[DFT-PBE] Ti₃AlB (Pm-3m), in the Ti₃AlC lattice: density of states within about 0.2 eV of the Fermi level = 0.569 states/eV per atom
[r²SCAN+rVV10] Sc₂PBr (P4/mmm): density of states within about 0.2 eV of the Fermi level = 1.122 states/eV per atom, mean Fermi velocity = 2.794 10⁵ m/s
[DFT-PBEsol] In₂AlAsSb₂ (P3m1), (0001) biaxial strain, ε = +1.6% (remark: doubtful): density of states within about 0.2 eV of the Fermi level = 0.048 states/eV per atom
[DFT (LDA)] HfPt₂Se₆ (P-3m1): density of states within about 0.2 eV of the Fermi level = 0.115 states/eV per atom
[DFT-PBE] CuFePt₃Ni₃ (P-4m2): density of states within about 0.2 eV of the Fermi level = 0.866 states/eV per atom, spin polarisation near the Fermi level = -33.82 %, largest spin moment on one atom = 3.011 μB
[DFT-r2SCAN] BAlSb₂ (R3m), (0001) biaxial strain, ε = -1%: density of states within about 0.2 eV of the Fermi level = 0.028 states/eV per atom, energy relative to the unstrained cell = 2.161 meV/atom, mean in-plane stress, positive in tension = -1.484 GPa
[DFT-r2SCAN] RuPt (R-3m), (0001) biaxial strain, ε = +1%: density of states within about 0.2 eV of the Fermi level = 1.351 states/eV per atom, mean Fermi velocity = 4.579 10⁵ m/s, energy relative to the unstrained cell = 5.039 meV/atom, mean in-plane stress, positive in tension = 5.868 GPa
[revTPSS] Hg₃Al (I4/mmm): density of states within about 0.2 eV of the Fermi level = 0.336 states/eV per atom, mean Fermi velocity = 12.67 10⁵ m/s
[DFT-PBE] MoReSe4, sheet, +3% biaxial strain in its plane: density of states within about 0.2 eV of the Fermi level = 0.560 states/eV per atom
[PBE+SOC] AgCuAl2 (P4mm): density of states within about 0.2 eV of the Fermi level = 0.351 states/eV per atom
[WC] MnRu₃ (Pmmm): density of states within about 0.2 eV of the Fermi level = 1.108 states/eV per atom, mean Fermi velocity = 3.872 10⁵ m/s, spin polarisation near the Fermi level = 5.50 %, largest spin moment on one atom = 2.141 μB
[DFT-r2SCAN] InAl3C3 (P-6m2), +1% uniaxial strain along [0001], other dimensions held: density of states within about 0.2 eV of the Fermi level = 0.223 states/eV per atom